DFT results

According to r2SCAN+rVV10, the (210) surface of CaPtSb in Pnma has an E_surf of 1.02 J/m².
At the DFT (PBEsol) level, Rh4Zn3As in P4/mmm shows a formation energy from the elements of -0.44 eV atom⁻¹.
At the HSE06 hybrid DFT level, calcite-type gallium borate in R-3c shows a calculated energy gap of 6.26 eV.
At the r2SCAN meta-GGA level, Zr2Nb2C3 in C2/m shows a shear modulus of elasticity of 141 GPa and a Young's modulus of 344 GPa.
At the r2SCAN meta-GGA level, the (102) surface of MnFeGe2 in P21 shows an E_surf of 1.06 J/m².
At the r2SCAN meta-GGA level, Ag2MnSnS4 in Pmn21 shows a cell volume per atom of 23.6 Å³/atom.
At the r2SCAN meta-GGA level, MgBeS2 in I-42d shows a theoretical density of 2.23 g cm⁻³, a decomposition energy ΔEd (compound minus competing phases) of 63 meV/atom and a cohesive energy (E_coh) of 4.24 eV atom⁻¹.
According to HSE06 hybrid DFT, LiBaP in P63/mmc has a calculated energy gap of 1.69 eV.